Simulation summary

ZnInAlSeTe$_3$ (space group No. 1) by r2SCAN → wavenumber of the lowest-lying optical phonon at the Brillouin zone centre (negative if imaginary) 60.42 cm-1
Ge2MgSe2Te (space group Immm) by PBEsol → wavenumber of the lowest-lying optical phonon at the Brillouin zone centre (negative if imaginary) -79.55 cm-1
La$_2$ZrScGe$_2$ (space group No. 71), P = 4 GPa by r2SCAN → wavenumber of the lowest-lying optical phonon at the Brillouin zone centre (negative if imaginary) 71.17 cm-1
PdNiSn$_4$ (space group No. 166) by PET-OMat-S (machine-learned potential) → wavenumber of the lowest-lying optical phonon at the Brillouin zone centre (negative if imaginary) 41.95 cm-1